cubic Cu4OS (space group P-43m)
functional: DFT-LDA
remark: doubtful
mean electronic relative permittivity: 9.766

monoclinic As4Br3P3 (space group Cm), freestanding sheet, 1 layer
functional: PBE+D3(BJ)
energy of formation: -0.02 eV/atom

Hf3SnSe2S6, neutral Se-on-S antisite (next to 2 Hf and 1 Sn) in a sheet, 36-atom cell
functional: HSE06 hybrid DFT
electron affinity: 6.04 eV

rutile-type O2Si, neutral vacancy on the Si sublattice (VSi), 24-atom cell, Si-rich
functional: WC
remark: doubtful: it includes the strain energy of another functional's geometry
defect formation energy: 13.80 eV